First-principles data

According to HSE06 hybrid DFT, As_Si–As_Si in Si-I (in its lowest form at each charge) (remark: the pair may not be bound) has a (+1/+2) double donor level above the valence band of 0.54 eV, a pressure coefficient of the energy separation from the VBM up to the (+2/+1) level of 4 meV/GPa and a pressure derivative of the (+2/+1) level depth below the conduction-band minimum of -21 meV/GPa.
At the LAK with a full core hole on r²SCAN geometries level, an O atom (neighbours Ga at 1.93 Å (which has 4 O), Zn at 1.95 Å (5 O), Ga at 1.97 Å (5 O)) in amorphous InGaZnO4 (defect-free, quenched sample 4, 1 eV broadening, energy scale calibrated to ZnO's measured peak) (remark: such values missed their lab check; a learned potential made the glass) shows an onset energy of the oxygen K-edge NEXAFS spectrum at the 0.25 Mb level of 531.82 eV, a center of gravity of the O K-edge absorption from 528 to 548 eV of 538.77 eV, an oxygen K-edge absorption peak energy (1st of 4 peaks) of 534.3 eV, an E_peak (O K-edge XAS, 2nd of 4 peaks) of 538.6 eV, a photon energy at the 3rd of 4 O K-edge absorption maxima of 541.6 eV and a photon energy of the 4th of 4 absorption maxima at the oxygen K edge of 545.5 eV.